First-principles data

According to PBEsol + Boltzmann transport with a constant relaxation time, the Na-Cd-Sn compound Na2CdSn [P6_3/mmc] (r2SCAN structure) (remark: the same calculation in r2SCAN missed its lab check on Hall coefficients for a constant mean free path; its Fermi surface is small, so slight doping could change this greatly; so anisotropic that a polycrystal's value can lie far from the mean) has a normal Hall coefficient at 295 K (low field along a, negative for n-type conduction) of -188 ×10⁻¹⁰ m³/C, a low-field ordinary Hall coefficient RH at 295 K for B ∥ c of 450 ×10⁻¹⁰ m³/C and an orientationally averaged weak-field ordinary Hall coefficient at 295 K of 24.3 ×10⁻¹⁰ m³/C.